Simulation summary

Formula & System & Method & Remark & ⁶⁷Zn NQCC (C_Q) [MHz] & Electric field gradient asymmetry parameter \\
\hline
amorphous InGaZnO4 of low density (5.53 g/cm³) & Zn atom (bonded to 4 O; 3.84 Å from the defect) at an O vacancy (charge +2; the missing O was bonded to 2 In and 1 Ga; nearest metals In at 2.1 Å, In at 2.5 Å, Ga at 2.6 Å, Ga at 3.2 Å and Zn at 3.6 Å) & r2SCAN & such values missed their lab check; a learned potential made the glass; includes a lasting rearrangement of the glass; the sign means little, as η is near 1 & 17.4 & 0.93 \\